Computed values

1. TiSi (Cmmm), neutral Si-on-Ti antisite, 32-atom cell, Ti-rich: PET-OMat-S (machine-learned potential) formation enthalpy 2.4 eV
2. ordered InTe0.5Se0.5 (R3m, rhombohedral), two-dimensional (2D) nanosheet, 1L: PBE+D3(BJ) average nearest-neighbor distance 2.753 Å, separation of the outermost nuclei along the surface normal 5.493 Å, a-axis length 4.167 Å